Simulation summary

| Compound | Space group | Method | Result |
|---|---|---|---|
| Sr₂Eu₂P₂O | #139 | r2SCAN+rVV10 | bare plasma frequency ωpl 0.57 eV; vF,rms 2.10 ×10⁵ m/s; λ × ρ0 353 ×10⁻¹⁶ Ω m²; minimum plasma energy ħω_p 0.48 eV; largest principal plasma frequency 0.61 eV; ρλ product along the best axis 320 ×10⁻¹⁶ Ω m² |
| ScNiSi₂ | #63 | r2SCAN | bare plasma frequency ωpl 4.45 eV; vF,rms 5.56 ×10⁵ m/s; λ × ρ0 14.9 ×10⁻¹⁶ Ω m²; minimum plasma energy ħω_p 3.49 eV; largest principal plasma frequency 4.90 eV; ρλ product along the best axis 12.5 ×10⁻¹⁶ Ω m² |
| ScMnCoB₂ | #119 | r2SCAN | bare plasma frequency ωpl 3.35 eV; vF,rms 3.33 ×10⁵ m/s; λ × ρ0 15.7 ×10⁻¹⁶ Ω m²; minimum plasma energy ħω_p 2.46 eV; largest principal plasma frequency 3.72 eV; ρλ product along the best axis 13.1 ×10⁻¹⁶ Ω m² |
| SrMg2Pd2Sn2 | R-3m | r2SCAN | bare plasma frequency ωpl 4.43 eV; vF,rms 6.56 ×10⁵ m/s; λ × ρ0 17.4 ×10⁻¹⁶ Ω m²; minimum plasma energy ħω_p 1.95 eV; largest principal plasma frequency 5.24 eV; ρλ product along the best axis 12.6 ×10⁻¹⁶ Ω m² |
| LaPdGe3 | P2/m | r2SCAN | bare plasma frequency ωpl 3.71 eV; vF,rms 5.92 ×10⁵ m/s; λ × ρ0 23.0 ×10⁻¹⁶ Ω m²; minimum plasma energy ħω_p 2.26 eV; largest principal plasma frequency 4.40 eV; ρλ product along the best axis 17.4 ×10⁻¹⁶ Ω m² |
| TiTa6Mo2 | C2/m | r2SCAN | bare plasma frequency ωpl 5.16 eV; vF,rms 4.26 ×10⁵ m/s; λ × ρ0 8.23 ×10⁻¹⁶ Ω m²; minimum plasma energy ħω_p 3.80 eV; largest principal plasma frequency 6.85 eV; ρλ product along the best axis 4.75 ×10⁻¹⁶ Ω m² |
| DyV₆Sn₆ | #191 | r2SCAN | bare plasma frequency ωpl 1.91 eV; vF,rms 3.05 ×10⁵ m/s; λ × ρ0 44.3 ×10⁻¹⁶ Ω m²; minimum plasma energy ħω_p 1.63 eV; largest principal plasma frequency 2.04 eV; ρλ product along the best axis 39.9 ×10⁻¹⁶ Ω m² |
| La₆Mg₂₃Ir | #225 | r2SCAN | bare plasma frequency ωpl 2.10 eV; vF,rms 2.25 ×10⁵ m/s; λ × ρ0 27.6 ×10⁻¹⁶ Ω m² |